Relaxed structures from a DFT study of a free-standing (11-20) film of 10 cation layers cut from wurtzite (P63mc) AlN; with 3 H2O taken up on each face per 27 Å² cell

They can include metastable forms, forms that only their symmetry keeps from distorting, and reference structures, such as a clean host or a free molecule. Many lattices were held, and may come from another functional. Learned potentials proposed many of the starting structures, and made any amorphous part.

A film (20 Al, 12 H, 20 N and 6 O atoms), relaxed in r2SCAN+rVV10:
58
Lattice="4.9695 0 0 0 5.3723 0 0 0 36.2" pbc="T T F"
H 2.591 1.691 6.98
N 2.484 1.758 7.986
H 1.595 1.323 8.231
H 2.361 2.745 8.236
H 3.896 1.329 8.98
H 2.749 4.984 9.143
H 1.151 4.742 9.387
N 2.072 4.342 9.541
O 4.663 1.1 9.571
Al 0.03 1.797 11.081
Al 2.511 3.614 11.11
O 4.299 3.449 11.35
O 1.808 1.963 11.369
N 4.37 0.884 12.625
Al 2.481 0.911 12.671
N 1.882 4.507 12.661
Al 4.966 4.479 12.677
N 1.893 1.796 14.229
Al 4.962 1.79 14.204
Al 2.475 3.591 14.218
N 4.376 3.585 14.225
Al 2.479 0.9 15.776
N 4.377 0.898 15.762
N 1.891 4.481 15.773
Al 4.964 4.478 15.775
N 1.892 1.793 17.328
Al 4.965 1.792 17.318
Al 2.48 3.583 17.323
N 4.377 3.583 17.324
Al 2.481 0.897 18.879
N 4.378 0.896 18.869
N 1.893 4.478 18.873
Al 4.966 4.478 18.874
N 1.895 1.791 20.435
Al 4.966 1.789 20.421
Al 2.482 3.583 20.422
N 4.379 3.58 20.424
Al 2.481 0.899 21.993
N 4.382 0.893 21.968
N 1.895 4.476 21.972
Al 4.964 4.47 21.979
Al 0.001 1.778 23.526
Al 2.487 3.582 23.52
N 4.372 3.554 23.536
N 1.891 1.805 23.572
O 4.299 0.726 24.828
O 1.821 4.613 24.847
Al 2.522 0.892 25.117
Al 0.032 4.448 25.087
O 2.188 1.59 26.626
N 4.566 3.719 26.657
H 3.645 3.318 26.812
H 0.274 3.078 27.054
H 1.421 1.361 27.219
H 4.093 1.367 27.975
H 4.857 5.316 27.963
N 0.013 0.93 28.215
H 0.126 0.994 29.22

A film (20 Al, 12 H, 20 N and 6 O atoms), relaxed in r2SCAN+rVV10:
58
Lattice="4.9695 0 0 0 5.3723 0 0 0 36.6" pbc="T T F"
H 2.593 1.69 6.996
N 2.484 1.761 8.002
H 1.594 1.329 8.246
H 2.361 2.75 8.247
H 3.893 1.333 8.995
H 2.743 4.989 9.158
H 1.146 4.748 9.401
O 4.661 1.107 9.586
N 2.066 4.347 9.555
Al 0.024 1.805 11.095
Al 2.504 3.622 11.125
O 1.801 1.971 11.384
O 4.292 3.457 11.365
N 4.362 0.893 12.64
Al 2.473 0.92 12.685
N 1.874 4.516 12.675
Al 4.958 4.488 12.692
N 1.884 1.806 14.242
Al 4.952 1.799 14.218
Al 2.466 3.601 14.232
N 4.367 3.594 14.241
Al 2.47 0.91 15.788
N 4.368 0.908 15.776
N 1.882 4.492 15.786
Al 4.955 4.489 15.79
N 1.883 1.805 17.338
Al 4.956 1.803 17.331
Al 2.471 3.595 17.336
N 4.368 3.594 17.34
Al 2.472 0.909 18.888
N 4.369 0.908 18.883
N 1.884 4.491 18.885
Al 4.957 4.49 18.891
N 1.885 1.807 20.439
Al 4.957 1.802 20.435
Al 2.473 3.597 20.434
N 4.37 3.593 20.444
Al 2.471 0.918 21.993
N 4.372 0.907 21.984
N 1.887 4.495 21.979
Al 4.956 4.483 22.001
Al 4.965 1.793 23.54
Al 2.481 3.61 23.53
N 1.882 1.835 23.555
N 4.365 3.57 23.571
O 1.822 4.661 24.84
O 4.297 0.743 24.854
Al 2.517 0.933 25.092
Al 0.04 4.46 25.121
O 2.113 1.706 26.555
H 1.311 2.272 26.62
N 4.765 3.54 26.628
H 3.928 3.003 26.833
H 0.228 3.898 27.486
H 1.925 0.304 28.117
H 2.594 4.232 28.454
N 1.766 4.799 28.613
H 1.751 5.015 29.604

A film (20 Al, 12 H, 20 N and 6 O atoms), relaxed in r2SCAN+rVV10:
58
Lattice="4.9695 0 0 0 5.3723 0 0 0 36.5" pbc="T T F"
H 0.127 3.684 6.995
N 0.019 3.62 8.001
H 4.099 4.056 8.243
H 4.864 2.633 8.253
H 1.43 4.05 8.995
H 0.282 0.395 9.161
H 3.654 0.637 9.405
N 4.575 1.036 9.559
O 2.197 4.277 9.587
Al 0.043 1.765 11.127
Al 2.533 3.582 11.097
O 1.832 1.93 11.368
O 4.31 3.416 11.385
N 1.901 4.494 12.642
Al 2.498 0.899 12.694
N 4.383 0.871 12.678
Al 0.012 4.467 12.687
Al 0.005 1.786 14.235
N 1.906 1.793 14.243
Al 2.492 3.588 14.22
N 4.393 3.581 14.244
Al 2.493 0.898 15.792
N 4.39 0.895 15.789
Al 0.008 4.477 15.79
N 1.906 4.479 15.778
Al 0.008 1.792 17.339
N 1.905 1.793 17.342
Al 2.493 3.583 17.333
N 4.39 3.583 17.34
Al 2.493 0.897 18.893
N 4.389 0.896 18.888
Al 0.008 4.478 18.891
N 1.904 4.479 18.885
Al 0.007 1.79 20.439
N 1.904 1.793 20.447
Al 2.492 3.584 20.436
N 4.389 3.581 20.441
Al 2.49 0.901 22.002
N 4.39 0.893 21.985
Al 0.003 4.469 21.999
N 1.904 4.479 21.985
Al 0.007 1.776 23.545
Al 2.496 3.587 23.534
N 1.896 1.811 23.575
N 4.381 3.553 23.558
O 4.299 0.716 24.844
O 1.831 4.614 24.865
Al 2.522 0.901 25.108
Al 0.04 4.445 25.121
O 2.052 1.657 26.557
N 4.629 3.648 26.685
H 3.712 3.223 26.809
H 0.339 2.909 26.88
H 1.981 1.08 27.365
H 0.953 4.633 28.15
H 2.568 4.502 28.434
N 1.771 5.126 28.518
H 1.619 5.295 29.505
